Q: What does DD-PBE0 on HSE06 geometries give for a vanadium-on-Si substitution neighboring a Mg-on-Si substitution in 4H-silicon carbide (P6_3mc, #186) (4H polytype, charge +1, spin 1, on the hexagonal site of Si and the quasi-cubic site of Si, about Cs symmetry, nucleus: C with 3 Si at 1.84 to 1.86 Å and 1 Mg at 2.13 Å, with the most spin, mean of 2 alike)?
A: The isotropic HFCC for ¹³C is 15.1 MHz, the b(¹³C) (where A∥ = a + 2b) is 19.9 MHz and the spin density integrated over the atom's Voronoi cell is 0.419 electrons.

Task: estimate the PBEsol on HSE06 geometries result for Mg_C-Be_C in cubic diamond (carbon) (charge +1, spin 1/2, about Cs symmetry, nucleus: C with 4 C at 1.54 to 1.55 Å, 2.39 Å from the atom with the most spin, mean of 2 alike).
Answer: isotropic HFCC for ¹³C 15.3 MHz, b(¹³C) (where A∥ = a + 2b) 3.66 MHz and spin density integrated over the atom's Voronoi cell 0.026 electrons